First-principles data

AsN (Cmc21), ultrathin sheet, 3 layers | DFT (LDA) | conduction band minimum below the vacuum level 3.71 eV
SnPtSSe3 (Pm), ultrathin sheet, 1 layer | r²SCAN+rVV10 (remark: doubtful) | conduction band minimum below the vacuum level 4.68 eV
trigonal LiNbO3, (11-20) surface, 5.1 Å film | DFT-PBE | conduction band minimum below the vacuum level 2.72 eV; vs experimental value: LiNbO3 (R3c): electron affinity = 1.5 eV
ordered InSe0.5S0.5 (C2/m), ultrathin sheet, 2 layers | PBE0@PBE | conduction band minimum below the vacuum level 3.36 eV